Simulation summary

an O vacancy holding two H in amorphous In-Ga oxide (In:Ga = 1:2) | HSE06 (relaxed in HSE06) (remark: a learned potential made the glass; not checked against measurements; the RPA puts such levels lower in energy) | standard deviation among sites of the thermodynamic charge transition level (+2/0): 0.27 eV | σ of ε(+2/0) over sites, after any downhill hop at each charge: 0.23 eV
N occupying the oxygen site in underdense a-InGaZnO₄ (ρ = 5.53 g cm⁻³) | DD-PBE0 (remark: a learned potential made the glass; not checked against measurements, and a related check on crystals missed; a single hole may be bound too weakly) | standard deviation among sites of the thermodynamic charge transition level (+1/0): 0.60 eV | standard deviation among sites of the thermodynamic charge transition level (0/-1): 0.28 eV | std. dev. among sites of the +1/0 transition energy level w.r.t. the VBM: 0.63 eV | std. dev. among sites of the 0/-1 transition energy level w.r.t. the VBM: 0.31 eV
interstitial hydrogen in amorphous indium gallium zinc oxide (In:Ga:Zn = 3:2:1) | HSE06 (remark: a learned potential made the glass; not checked against measurements; the RPA puts such levels lower in energy; some of its traps are shallow in r2SCAN, and may ionise in a larger cell) | standard deviation among sites of the thermodynamic charge transition level (+1/-1): 0.22 eV | σ of ε(+1/-1) over sites, after any downhill hop at each charge: 0.20 eV
substitutional Cl at the O site in a-InGaZnO with In:Ga:Zn = 2:3:1 | DD-PBE0 (remark: a learned potential made the glass; not checked against measurements; some of its traps are shallow in r2SCAN, and may ionise in a larger cell) | standard deviation among sites of the thermodynamic charge transition level (+1/-1): 0.42 eV
interstitial O in amorphous In-Ga-Zn oxide (In:Ga:Zn = 1:3:6) | r2SCAN (remark: a learned potential made the glass; not checked against measurements, and a related check on crystals missed) | standard deviation among sites of the thermodynamic charge transition level (0/-2): 0.13 eV | std. dev. among sites of the 0/-2 transition energy level w.r.t. the VBM: 0.22 eV
substitutional Cl at the O site in a-InGaZnO with In:Ga:Zn = 3:1:1 | HSE06 (remark: a learned potential made the glass; not checked against measurements; some sites trap no further electrons; some of its traps are shallow in r2SCAN, and may ionise in a larger cell) | standard deviation among sites of the thermodynamic charge transition level (+1/-1): 0.36 eV
interstitial oxygen in amorphous indium gallium zinc oxide (In:Ga:Zn = 5:1:6) | HSE06 (relaxed in HSE06) (remark: a learned potential made the glass; not checked against measurements, and a related check on crystals missed) | standard deviation among sites of the thermodynamic charge transition level (0/-2): 0.17 eV | standard deviation among sites of the thermodynamic charge transition level (0/-1): 0.30 eV | standard deviation among sites of the thermodynamic charge transition level (-1/-2): 0.22 eV | std. dev. among sites of the 0/-2 transition energy level w.r.t. the VBM: 0.17 eV | std. dev. among sites of the 0/-1 transition energy level w.r.t. the VBM: 0.30 eV | std. dev. among sites of the -1/-2 transition energy level w.r.t. the VBM: 0.21 eV
two H trapped at one O vacancy in amorphous In₂O₃ | HSE06 (remark: a learned potential made the glass; not checked against measurements; the RPA puts such levels lower in energy) | standard deviation among sites of the thermodynamic charge transition level (+2/0): 0.24 eV | σ of ε(+2/0) over sites, after any downhill hop at each charge: 0.20 eV
two H trapped at one O vacancy in amorphous Ga₂O₃ | HSE06 (relaxed in HSE06) (remark: a learned potential made the glass; not checked against measurements; the RPA puts such levels lower in energy) | standard deviation among sites of the thermodynamic charge transition level (+2/0): 0.08 eV | σ of ε(+2/0) over sites, after any downhill hop at each charge: 0.12 eV
H_i defect in amorphous In-Zn oxide, cation ratio In:Zn = 1:1 | HSE06 (remark: a learned potential made the glass; not checked against measurements; the RPA puts such levels lower in energy; some of its traps are shallow in r2SCAN, and may ionise in a larger cell) | standard deviation among sites of the thermodynamic charge transition level (+1/-1): 0.26 eV | σ of ε(+1/-1) over sites, after any downhill hop at each charge: 0.25 eV | standard deviation across defect sites of the +1/-1 thermodynamic transition level (non-hydride configurations excluded at charge -1): 0.21 eV
interstitial H in amorphous In-Ga-Zn oxide (In:Ga:Zn = 1:1:4) | HISS (remark: a learned potential made the glass; not checked against measurements) | standard deviation across defect sites of the +1/-1 thermodynamic transition level (non-hydride configurations excluded at charge -1): 0.18 eV
N on O's site in amorphous In-Ga-Zn oxide (In:Ga:Zn = 1:2:1) | HSE06 (relaxed in HSE06) (remark: a learned potential made the glass; not checked against measurements, and a related check on crystals missed) | standard deviation among sites of the thermodynamic charge transition level (+1/-1): 0.23 eV | standard deviation among sites of the thermodynamic charge transition level (+1/0): 0.55 eV | standard deviation among sites of the thermodynamic charge transition level (0/-1): 0.38 eV | std. dev. among sites of the +1/-1 transition energy level w.r.t. the VBM: 0.24 eV | std. dev. among sites of the +1/0 transition energy level w.r.t. the VBM: 0.54 eV | std. dev. among sites of the 0/-1 transition energy level w.r.t. the VBM: 0.39 eV
substitutional N at the O site in a-InGaZnO with In:Ga:Zn = 4:1:1 | r2SCAN (remark: a learned potential made the glass; not checked against measurements, and a related check on crystals missed) | standard deviation among sites of the thermodynamic charge transition level (+1/-1): 0.25 eV | std. dev. among sites of the +1/-1 transition energy level w.r.t. the VBM: 0.26 eV
hydrogen-occupied oxygen vacancy (one H) in a-In-Ga-Zn-O, metal atomic ratio In:Ga:Zn = 10:1:1 | HSE06 (remark: a learned potential made the glass; not checked against measurements; the RPA puts such levels lower in energy; leaves out sites that trap nothing; some of its traps are shallow in r2SCAN, and may ionise in a larger cell) | standard deviation among sites of the thermodynamic charge transition level (+1/-1): 0.35 eV | σ of ε(+1/-1) over sites, after any downhill hop at each charge: 0.31 eV
interstitial H in amorphous Ga-Zn oxide (Ga:Zn = 5:1) | HSE06 (remark: a learned potential made the glass; not checked against measurements; the RPA puts such levels lower in energy; some of its traps are shallow in r2SCAN, and may ionise in a larger cell) | standard deviation among sites of the thermodynamic charge transition level (+1/-1): 0.17 eV | σ of ε(+1/-1) over sites, after any downhill hop at each charge: 0.17 eV
substitutional F at the O site in a-InGaZnO with In:Ga:Zn = 2:1:1 | HSE06 (relaxed in HSE06) (remark: a learned potential made the glass; not checked against measurements; some sites trap no further electrons; some of its traps are shallow in r2SCAN, and may ionise in a larger cell) | standard deviation among sites of the thermodynamic charge transition level (+1/-1): 0.36 eV